First-principles data

* Hg2HfCl6 (space group No. 149): r²SCAN+rVV10 V/N 32.1 Å3/atom